| Crystal | Symmetry | System | Method | Remark | Result |
|---|---|---|---|---|---|
| CuNaS4Y2 | No. 63 | - | DFT-PBEsol | - | hole conductivity effective mass (directional harmonic mean) 0.640 m0; Hill shear modulus 32.21 GPa; Young's modulus (Voigt–Reuss–Hill average) 81.36 GPa; highest Γ-point phonon frequency of the simulation cell 339.9 cm^-1 |
| (100) Ru2Si2Y surface | No. 139 | slab thickness = 4.1 Å | rev-vdW-DF2 | doubtful: it includes the strain energy of another functional's geometry | surface energy per unit area 2.4 J/m^2 |
| Mg4Ag3Au | Im-3m | - | DFT-r2SCAN | - | DOS near EF (about ±0.4 eV) 0.271 states/eV per atom |
| Ge3N8Si3 | No. 6 | bismuth replacing germanium (site 3 of 3), 1/6 substitution | DFT-PBE | - | calculated largest gap near EF 0.957 eV; calculated energy of the lowest unoccupied state relative to the highest occupied state 0.040 eV |